crystal & symmetry & system & functional & formation energy [eV/atom] \\
\hline
elpasolite (AlNaK2F6) & - & - & r2SCAN meta-GGA & -3.47 \\
trigonal ScCuTeS & No. 156 & - & r2SCAN+rVV10 & -1.16 \\
monoclinic Hf3C2O & No. 12 & - & r2SCAN+rVV10 & -1.72 \\
triclinic Ru3CuBa12O28 & No. 1 & - & r2SCAN meta-GGA & -1.89 \\
tetragonal ordered Ta0.5Nb0.5O2 & No. 88 & - & r2SCAN meta-GGA & -2.82 \\
Bi4GeSe7 & P-3m1 & - & r2SCAN+D4 & -0.39 \\
tetragonal Nb4TaSb4 & No. 87 & - & r2SCAN meta-GGA & -0.35 \\
triclinic Sn3InCu8S12 & No. 1 & - & B3LYP & -0.46 \\
BaTi6O13 & P-1 & - & r2SCAN meta-GGA & -3.34 \\
rhombohedral Sn2Rb2O3 & No. 166 & - & rev-vdW-DF2 & -1.55 \\
monoclinic InAsTe3 & No. 14 & - & r2SCAN+rVV10 & -0.07 \\
tetragonal Al2CuAgSe4 & No. 82 & - & r2SCAN meta-GGA & -0.74 \\
orthorhombic Ag2SiSe3 & No. 36 & - & r2SCAN meta-GGA & -0.32 \\
monoclinic AuGe2Si21O48 & No. 5 & - & PBE0 & -2.64 \\
orthorhombic PtLuSi & No. 62 & - & r2SCAN meta-GGA & -1.27 \\
monoclinic AlBi7K16Cl40 & No. 8 & - & HSEsol & -1.66 \\
tetragonal W2Li3N5 & No. 80 & - & r2SCAN meta-GGA & -0.65 \\
monoclinic Ga2Fe5Mn5 & No. 12 & - & r2SCAN meta-GGA & -0.01 \\
orthorhombic PdNi5 & No. 65 & - & r2SCAN meta-GGA & 0.03 \\
L11 PdPt & R-3m & - & r2SCAN+rVV10 & -0.04 \\
Ta7Nb8C16Bi & P-1 & - & r2SCAN meta-GGA & -0.43 \\
Y2AlH2 & Cmcm & - & r2SCAN meta-GGA & -0.54 \\
hexagonal Cu4Hf3Si2 & No. 189 & - & r2SCAN meta-GGA & -0.53 \\
tetragonal Al2Ru2CaB & No. 123 & - & DFT (PBEsol) & -0.47 \\
LiIn11(PF6)12 & P-3m1 & - & r2SCAN meta-GGA & -2.64 \\
monoclinic Zn2MgTe3 & No. 9 & - & HSE06+D3 & -0.66 \\
tetragonal Ti2ZrGe & No. 86 & nonmagnetic calculation & r2SCAN meta-GGA & -0.48 \\
orthorhombic Nd3NSe3 & No. 62 & - & r2SCAN+D4 & -2.12 \\
tetragonal AlCu3Ni4 & No. 139 & - & r2SCAN meta-GGA & -0.15 \\
Cs2Bi2O5 & P1 & - & r2SCAN meta-GGA & -1.32 \\
Li2AgSn & F-43m & - & r2SCAN meta-GGA & -0.37 \\
triclinic Pd8HfO40Se15 & No. 1 & - & r2SCAN+rVV10 & -0.84 \\